Computed values

According to r²SCAN, HfAl4C4 (P-3m1) (at 600 K) has a median speed (heat carriers along the worst direction) of 3.8 km/s and a median lifetime (heat carriers along the worst direction) of 17 ps.

According to r²SCAN, ordered In0.75Al0.25N (Cm, No. 8) (at 600 K) has a lattice thermal conductivity of 24 W/(m K), an isotopically pure lattice thermal conductivity of 24 W/(m K), a lattice thermal conductivity in 100 nm grains of 12 W/(m K), a lattice thermal diffusivity of 8.8 mm²/s, an isochoric heat capacity of 2.69 MJ/(m³ K) and a heat capacity weighted anharmonic linewidth percent of frequency of 0.97.

According to r²SCAN, PrB2C2 (P4/mbm) has a nearest neighbours (B–C) of 1.53 Å and a nearest neighbours (Pr–C) of 2.81 Å.

According to r2SCAN + SOC, Y3PO3 (C2/m) has a undoped Seebeck coefficient (900 K) of 829 μV/K.

According to PBEsol + SOC, Sc8Te (P-62m, No. 189) has a plasma energy (a) of 1.2 eV and a plasma energy (c) of 3.6 eV.

At the r2SCAN+U level, hexagonal tungsten bronze ferric fluoride shows a rms displacement at 298 K (Fe, a) of 0.081 Å, a rms displacement at 298 K (Fe, b) of 0.082 Å, a rms displacement at 298 K (Fe, c) of 0.079 Å, a rms displacement at 298 K (F, a) of 0.119 Å, a rms displacement at 298 K (F, b) of 0.117 Å and a rms displacement at 298 K (F, c) of 0.120 Å.

At the r2SCAN + SOC level, AgTiVO5 (C2/c, No. 15) (remark: The undoped crystal's own electrons and holes change the coefficient by 10 μV/K or more up to 10¹⁸ per cm³ at 900 K, and the second set's often at heavier doping and lower temperature too. Those values hang on the gap, and on giving electrons and holes the same relaxation time. r2SCAN usually makes a gap too narrow. HSE06 gives these bands a gap of 2.74 eV; The holes are so heavy that they may hop rather than move in bands, which the calculation assumes) shows a undoped carriers of each sign (900 K) of 4.4e+16 per cm³.

At the r²SCAN level, CoZr6Cl15 (Im-3m, No. 229) (remark: without LO-TO splitting) shows a top optical phonon of 322 cm⁻¹.

At the r2SCAN+rVV10 level, CdZn2Se3 (Cc, No. 9) shows a percent change of axes for 1 percent of volume (a) of 0.34, a percent change of axes for 1 percent of volume (b) of 0.32 and a percent change of axes for 1 percent of volume (c) of 0.35.

According to r2SCAN and r2SCAN+rVV10, ordered Mg0.5Cd0.5Te0.75Se0.25 (C2, No. 5) has a highest polar longitudinal frequency of 294 cm-1.

According to HSE06 + SOC, electrons in BaSrMgSi2O7 (P21) has a Seebeck coefficient at 600 K (doping 1e+18 per cm³) of -483 μV/K, a Seebeck coefficient at 600 K (doping 1e+19 per cm³) of -287 μV/K and a Seebeck coefficient at 600 K (doping 1e+20 per cm³) of -116 μV/K.

At the r2SCAN+rVV10 level, TeSe (P1, No. 1) (at 300 K) shows a lattice thermal conductivity (a) of 1.3 W/(m K), a lattice thermal conductivity (b) of 1.1 W/(m K) and a lattice thermal conductivity (c) of 2.5 W/(m K).

According to r²SCAN, Co2GeS4 (Fd-3m, No. 227) (at 300 K) has a frequency below which heat is carried (50%) of 71 cm-1 and a frequency below which heat is carried (90%) of 188 cm-1.

At the r²SCAN level, orthorhombic MnCoSi (Pnma, No. 62) (at 600 K) (remark: metallic, and in good metals electrons carry most of the heat; by PBEsol, their part is 13 W/(m K) at 300 K; the lattice part leaves out scattering by electrons, so may be too high) shows a lattice thermal conductivity of 6.2 W/(m K), an isotopically pure lattice thermal conductivity of 6.2 W/(m K), a lattice thermal conductivity in 100 nm grains of 4.8 W/(m K), a lattice thermal diffusivity of 1.9 mm²/s, an isochoric heat capacity of 3.32 MJ/(m³ K) and a heat capacity weighted anharmonic linewidth percent of frequency of 1.8.

At the r²SCAN level, MgZnPdO4 (Imma) (at 600 K) shows a lattice thermal conductivity within one 100 nm grain (a) of 6.9 W/(m K), a lattice thermal conductivity within one 100 nm grain (b) of 8.2 W/(m K) and a lattice thermal conductivity within one 100 nm grain (c) of 5.4 W/(m K).

At the r2SCAN + SOC level, CuScHfS4 (Imma, No. 74) (remark: The undoped crystal's own electrons and holes change the coefficient by 10 μV/K or more up to 10¹⁸ per cm³ at 300 K, up to 10¹⁹ at 600 K and up to 10²⁰ at 900 K, and the second set's often at heavier doping and lower temperature too. Those values, of which some even have their sign reversed, hang on the gap, and on giving electrons and holes the same relaxation time. r2SCAN usually makes a gap too narrow. HSE06 gives these bands a gap of 0.89 eV) shows a undoped carriers of each sign (300 K) of 2e+17 per cm³, a undoped carriers of each sign (600 K) of 4.4e+18 per cm³ and a undoped carriers of each sign (900 K) of 1.7e+19 per cm³.